We ran r2SCAN on Rb3NaBe2H8 [P-3m1] and found that its energy separation between the two highest valence bands is 0.44 eV. When C6H6BClO2 [P2_1/c] is calculated with r2SCAN+rVV10, the energy separation between the two highest valence bands is 0.00 eV. We ran r2SCAN+rVV10 on Rb2Sc2SnS6 [C2/m] and found that its energy separation between the two highest valence bands is 0.00 eV. We ran r2SCAN+rVV10 on C6H20BGaO [P-1] and found that its energy separation between the two highest valence bands is 0.00 eV. We ran r2SCAN on Tl2CdCl2F2 [I4/mmm] and found that its energy separation between the two highest valence bands is 0.03 eV. We ran r2SCAN+rVV10 on In3AsSe3 [Cm] and found that its energy separation between the two highest valence bands is 0.66 eV. We ran r2SCAN+rVV10 on CsSmTe2 [R-3m] and found that its energy separation between the two highest valence bands is 0.00 eV. When NaAu(IO3)4 [P2_1/c] is calculated with r2SCAN, the energy separation between the two highest valence bands is 0.00 eV. We ran r2SCAN on La(HCO2)3 [R3m] and found that its energy separation between the two highest valence bands is 0.00 eV. When Na2CN2 [C2/m] is calculated with r2SCAN, the energy separation between the two highest valence bands is 0.10 eV. We ran r2SCAN+rVV10 on C4H16Cl6N2Sn [Pnnm] and found that its energy separation between the two highest valence bands is 0.00 eV. When SnTa2O6 [C2/m] is calculated with r2SCAN, the energy separation between the two highest valence bands is 2.22 eV.